Within DFT (PBEsol), Br6LiNaSn2 (space group R3, No. 146) (remark: without LO-TO splitting) is found to have a highest-frequency Γ mode without LO–TO splitting of 212 1/cm.
In3S2Se2 (space group C2/m, No. 12) (ε_biax = -4.5% in the (001) plane) was studied in PET-OMat-S (machine-learned potential) (remark: without LO-TO splitting), where its highest-frequency Γ mode without LO–TO splitting equals 249 1/cm.
Within HSE06 hybrid DFT, LaAlTa2O8 (space group Imm2) (remark: without LO-TO splitting) is found to have a highest-frequency Γ mode without LO–TO splitting of 870 1/cm.
Within DFT (PBEsol), Co3Ge2In2 (space group Immm, No. 71) (remark: without LO-TO splitting) is found to have a highest-frequency Γ mode without LO–TO splitting of 289 1/cm.
Within r2SCAN meta-GGA, Bi2CuO6Ru (space group R3, No. 146) (P = 4 GPa) (remark: not the ground state; doubtful; without LO-TO splitting) is found to have a highest-frequency Γ mode without LO–TO splitting of 604 1/cm.
NiCu2 (space group I4/mmm) (-2.4% uniaxial strain along [110], other dimensions held) was studied in DFT (PBEsol) (remark: without LO-TO splitting), where its highest-frequency Γ mode without LO–TO splitting equals 273 1/cm.
Within MACE-MPA-0+D3(BJ) (machine-learned potential), As3Be4K (space group P4/mmm, No. 123) (remark: without LO-TO splitting) is found to have a highest-frequency Γ mode without LO–TO splitting of 540 1/cm.
Ba2O6SSr (space group Fm-3m, No. 225) (P = 3 GPa) was studied in r2SCAN meta-GGA (remark: without LO-TO splitting), where its highest-frequency Γ mode without LO–TO splitting equals 766 1/cm.
B6Hf2Zr (space group P6/mmm, No. 191) was studied in PET-OMat-S (machine-learned potential) (remark: without LO-TO splitting), where its highest-frequency Γ mode without LO–TO splitting equals 775 1/cm.
Within r²SCAN+D3(BJ), ordered Hf0.5Ti0.5Te2 (space group P2/m, No. 10) (P = 6 GPa) (remark: without LO-TO splitting) is found to have a highest-frequency Γ mode without LO–TO splitting of 279 1/cm.
Within DFT (PBEsol), GeSi2 (space group I-4m2, No. 119) (ε_biax = -2% in the (001) plane) (remark: without LO-TO splitting) is found to have a highest-frequency Γ mode without LO–TO splitting of 491 1/cm.
Hf2NTi (space group Immm, No. 71) was studied in PET-OMat-S (machine-learned potential) (remark: without LO-TO splitting), where its highest-frequency Γ mode without LO–TO splitting equals 614 1/cm.
Within r²SCAN+D3(BJ), TiNbSe4 (space group P2/m) (+2% biaxial strain in the (001) plane, other dimensions held) (remark: without LO-TO splitting) is found to have a highest-frequency Γ mode without LO–TO splitting of 303 1/cm.
Nb2O5 (space group C2/m, No. 12) (+2% strain applied along the [001] axis) was studied in DFT (PBEsol) (remark: without LO-TO splitting), where its highest-frequency Γ mode without LO–TO splitting equals 949 1/cm. Measurements on unstrained Nb2O5 (N, C2/m) find a highest zone-centre phonon of 995 cm⁻¹ (298 K).
In4P4SZn (space group R3m, No. 160) was studied in r2SCAN meta-GGA (remark: without LO-TO splitting), where its highest-frequency Γ mode without LO–TO splitting equals 359 1/cm.
SeTi (space group P63/mmc, No. 194) (+0.5% strain applied along the [0001] axis) was studied in r2SCAN meta-GGA (remark: without LO-TO splitting), where its highest-frequency Γ mode without LO–TO splitting equals 262 1/cm.